Computed values

[r2SCAN] V2MnCoBi2 intermetallic in R3m, No. 160: lowest optical phonon at the zone centre (negative if imaginary) = 88.70 cm⁻¹
[PET-OMAD-S+D3(BJ) (machine-learned potential)] BiSbSeTe2 in R3m, No. 160: lowest optical phonon at the zone centre (negative if imaginary) = 49.25 cm⁻¹
[bond-order (force field)] zinc-blende GaAs in F-43m, +2% uniaxial strain along [111], other dimensions held: lowest optical phonon at the zone centre (negative if imaginary) = 297.4 cm⁻¹
[WC] ordered Sc0.5In0.5N in R-3m, No. 166: lowest optical phonon at the zone centre (negative if imaginary) = 137.5 cm⁻¹
[LDA] TiS2 (titanium sulfide) in P-3m1, No. 164, +1% isotropic strain within the (0001) plane: lowest optical phonon at the zone centre (negative if imaginary) = 183.3 cm⁻¹
[r2SCAN] vacancy-ordered double perovskite Cs2TeCl6, +2% isotropic strain within the (001) plane: lowest optical phonon at the zone centre (negative if imaginary) = 37.94 cm⁻¹, mean electronic relative permittivity = 3.061, long-wavelength refractive index (mean over directions) = 1.749, birefringence (extraordinary less ordinary index) = -0.001
[PBEsol] BaAl2ZrO6 (barium aluminum zirconium oxide) in R32, No. 155, at p = 6 GPa: lowest optical phonon at the zone centre (negative if imaginary) = -237.4 cm⁻¹
[GFN1-xTB (tight binding)] V2C in Fd-3m: lowest optical phonon at the zone centre (negative if imaginary) = 134.7 cm⁻¹
[PBE] zincblende FeN in F-43m, No. 216, biaxially strained by +1.5% in the (001) plane, cell otherwise fixed: lowest optical phonon at the zone centre (negative if imaginary) = 599.2 cm⁻¹
[rVV10] PdSeS in Pca2_1, No. 29, -1.5% isotropic strain within the (001) plane: lowest optical phonon at the zone centre (negative if imaginary) = 30.73 cm⁻¹
[PBE] ScGaAlN3 (scandium gallium aluminum nitride) in P3m1, No. 156, with the lattice vectors of ScInAlN3: lowest optical phonon at the zone centre (negative if imaginary) = -73.97 cm⁻¹, mean electronic relative permittivity = 8.806, long-wavelength refractive index (mean over directions) = 2.968
[PET-OMAD-S+D3(BJ) (machine-learned potential)] CuInBr4 (copper indium bromide) in P2/m, No. 10: lowest optical phonon at the zone centre (negative if imaginary) = 19.25 cm⁻¹
[PBEsol] CuInSe2 (copper indium selenide) in R3m, No. 160: lowest optical phonon at the zone centre (negative if imaginary) = 35.20 cm⁻¹
[PBE] B2 RbCl, biaxially strained by +3% in the (111) plane, cell otherwise fixed: lowest optical phonon at the zone centre (negative if imaginary) = 60.07 cm⁻¹, mean electronic relative permittivity = 2.512, long-wavelength refractive index (mean over directions) = 1.585, birefringence (extraordinary less ordinary index) = 0.003 [lab value: unstrained RbCl (Fm-3m): refractive index 1.549 (at 300 nm); unstrained RbCl (phase not stated): electronic permittivity 2.2 (from n squared)]
[GFN1-xTB (tight binding)] ordered Ge0.25Si0.75 in Imm2, No. 44: lowest optical phonon at the zone centre (negative if imaginary) = 67.88 cm⁻¹
[PET-OMAD-S (machine-learned potential)] NaLaAl2As2 (sodium lanthanum aluminum arsenide) in Pm, No. 6: lowest optical phonon at the zone centre (negative if imaginary) = 80.00 cm⁻¹